Calculated properties

Crystal; Space group; Method; Result
Sc6Nb12C17; P-31m, trigonal; r2SCAN; "shear modulus 172 GPa; Young's modulus 417 GPa"
Sc4RuPd3; P4/mmm, tetragonal; r2SCAN; bulk modulus 128 GPa